Calculations on a (11-20) slab of trigonal strontium metatantalate (P-31m, #162) (7.9 Å film) with DFT (PBEsol) yield a CBM depth below vacuum of 3.32 eV.
With r2SCAN meta-GGA, we obtain for hexagonal K<sub>6</sub>CdTe<sub>4</sub> (P6<sub>3</sub>mc, #186) a cell parameter a of 11.10 Å and a cell length c of 8.374 Å.
Calculations on Sb incorporated on the Sn sublattice (next to 1 Ge, 1 Si and 2 Sn) in monoclinic Sn<sub>3</sub>Ge<sub>3</sub>Si<sub>2</sub> (Pm, #6) (1 in 12) with r2SCAN meta-GGA yield a calculated ε(lowest unoccupied) − ε(highest occupied) of 0.000 eV.
Calculations on trigonal FeC<sub>6</sub>Sn<sub>2</sub>N<sub>6</sub> (P-3, #147) with r2SCAN+D3(BJ) yield a m<sub>e</sub>* of 1.93 m_0.
Calculations on Na substituting for Ca in CaSnO3 (R-3) (1 in 8) with r2SCAN meta-GGA yield an energy of substitution of 5.37 eV.
With MACE-MPA-0 (machine-learned potential), we obtain for Sb incorporated on the Te sublattice in tetragonal AgHg<sub>2</sub>GaTe<sub>4</sub> (I-42m, #121) (1 in 16) an energy of substitution of 0.67 eV.
Calculations on the hexagonal ErH3O3 (0001) surface (P6_3/m, hexagonal) (film thickness 7.0 Å) with r2SCAN meta-GGA (remark: not the ground state) yield a CBM depth below vacuum of 2.12 eV.
Calculations on In substituting for Si in Sn2GeSi (P-6m2) (1 in 8) with BEEF-vdW yield a N(E) within ~0.4 eV of E<sub>F</sub> of 0.123 states/eV per atom.
With DFT (PBEsol), we obtain for a neutral Ga vacancy (site 3 of 5) in monoclinic Ga<sub>5</sub>P<sub>2</sub>AsSb<sub>2</sub> (C2, #5) (30-atom cell) a calculated ε(lowest unoccupied) − ε(highest occupied) of 0.000 eV.
Calculations on Li substituting for In in InNbO4 (P2/c) (1 in 8) with HSE06 hybrid DFT yield an energy of substitution of 4.17 eV.
With DFT (PBEsol), we obtain for ceria (CeO2) (Fm-3m) a calculated largest E<sub>g</sub> near the Fermi energy of 1.966 eV and a calculated ε(lowest unoccupied) − ε(highest occupied) of 1.966 eV. In experiments on it, the band gap is 3.2 eV (cubic).
With MACE-MPA-0 (machine-learned potential), we obtain for a neutral Si vacancy in D03 trimanganese silicide (32-atom cell, Mn-rich) a defect formation enthalpy ΔH<sub>f</sub> of 1.77 eV.
With HSE06 hybrid DFT, we obtain for the (100) surface of In4GeS3 (I4/mmm) (8.4 Å film) a N(E) within ~0.2 eV of E<sub>F</sub> of 0.214 states/eV per atom.
With r2SCAN meta-GGA, we obtain for monoclinic Ba<sub>2</sub>VSeS<sub>3</sub> (P2<sub>1</sub>, #4) a density of 4.188 g cm⁻³, a mean nearest-neighbor separation of 2.493 Å, a cell parameter a of 6.805 Å, a b-axis lattice constant of 6.783 Å, a cell length c of 9.119 Å and an interaxial angle β in the conventional cell of 109.4 °.
With HSE06 hybrid DFT, we obtain for the (010) surface of In5P2As2Sb (Cm) (4.3 Å film) an ionization energy of 5.54 eV.
With r2SCAN+D4, we obtain for a neutral Zn vacancy in rhombohedral Zn<sub>3</sub>Ga<sub>2</sub>Se<sub>6</sub> (R3, #146) (44-atom cell, from the pure elements) a defect formation enthalpy ΔH<sub>f</sub> of 2.99 eV.
With r2SCAN meta-GGA, we obtain for monoclinic Sc<sub>3</sub>CoRh<sub>2</sub>Pt<sub>6</sub> (C2/m, #12) (remark: doubtful) a formation energy from the elements of -0.95 eV atom⁻¹.
With r2SCAN meta-GGA, we obtain for wurtzite-derived Mg<sub>2</sub>SbN<sub>3</sub> (Cmc2<sub>1</sub>, #36) a calculated minimum direct band gap of 1.981 eV.
With r2SCAN meta-GGA, we obtain for neutral antisite vanadium on the W sublattice in cubic VW (Fd-3m, #227) (32-atom cell) an average outward relaxation of the first-neighbor shell around the defect of -0.016 Å and a maximum host-atom displacement of 0.019 Å.
With r2SCAN+rVV10, we obtain for a (110) slab of tetragonal IrNi<sub>3</sub> (P4/mmm, #123) (5.5 Å film) an electron work function of 5.15 eV.
With r2SCAN meta-GGA, we obtain for a neutral Li vacancy (4-fold site) in orthorhombic dilithium sulfate (Cmcm, #63) (42-atom cell) an average outward relaxation of the first-neighbor shell around the defect of 0.063 Å and a maximum host-atom displacement of 0.096 Å.
With r2SCAN meta-GGA, we obtain for a (100) slab of orthorhombic Sc<sub>2</sub>SbSe (Pnma, #62) (10.2 Å film) an electron work function of 4.19 eV.
Calculations on monoclinic nickel(II) diselenite (C2/c, #15) with HSE06 hybrid DFT yield a calculated largest E<sub>g</sub> near the Fermi energy of 4.615 eV, a calculated ε(lowest unoccupied) − ε(highest occupied) of 4.615 eV and a maximum site-projected spin moment of 1.774 μ_B.
Calculations on C incorporated on the O sublattice in romarchite (tin(II) oxide) (1 in 16) with r2SCAN+rVV10 (remark: doubtful: the average over energy may be far from the value at the Fermi level itself, and can even change the other way) yield a N(E) within ~0.4 eV of E<sub>F</sub> of 0.103 states/eV per atom.
Calculations on a (110) slab of cubic VCrIrSi (F-43m, #216) (8.2 Å film) with DFT (PBEsol) yield a magnetic moment of 0.24 Bohr magnetons per atom.
With r2SCAN+rVV10, we obtain for a (010) slab of orthorhombic Hf<sub>3</sub>Pd<sub>2</sub>NiGaAl<sub>2</sub> (Amm2, #38) (18.2 Å film) a N(E) within ~0.2 eV of E<sub>F</sub> of 0.450 states/eV per atom.
Calculations on Ba4Mg3ZnGe4 (Imm2) with HSE06 hybrid DFT (remark: doubtful: it includes the strain energy of another functional's geometry) yield a formation energy from the elements of -0.52 eV atom⁻¹.
With DFT (PBEsol), we obtain for tetragonal Ta<sub>4</sub>Pt<sub>5</sub> (I4/mmm, #139) a N(E) within ~0.4 eV of E<sub>F</sub> of 0.871 states/eV per atom.
With DFT (PBEsol), we obtain for Pd2InPb3 (Fmm2) a volume per atom of 22.1 A^3/atom.
With GAM, we obtain for a (101) slab of tetragonal Mg<sub>2</sub>Sc<sub>2</sub>Ir<sub>4</sub>B (I4/mmm, #139) (9.4 Å film) a N(E) within ~0.2 eV of E<sub>F</sub> of 0.382 states/eV per atom.
With r2SCAN meta-GGA, we obtain for BaMgAuSiGe (C2221) an average distance d<sub>avg</sub> from Ge to the 5 nearest atoms of 2.731 Å.
With HSE06 hybrid DFT, we obtain for monoclinic Cs<sub>2</sub>OsO<sub>2</sub>F<sub>4</sub> (C2/m, #12) (remark: doubtful) a calculated largest E<sub>g</sub> near the Fermi energy of 3.162 eV.